Simulation summary

Crystal & Symmetry & Method & Remark & Result \\
\hline
Mg3ZnS2O2 & Cmmm & SevenNet-0 (machine-learned potential) & doubtful: the cell and its end members may not have kept one structure & enthalpy of mixing ΔH$_{mix}$ from the Cmmm end members Mg$_{3}$ZnO$_{4}$ and Mg$_{3}$ZnS$_{4}$ 329.1 meV atom⁻¹ \\
AlGaInAs$_{3}$ & P3m1, no. 156 & PBE+D3(BJ) & - & calculated VBM–CBM gap 0.2 eV \\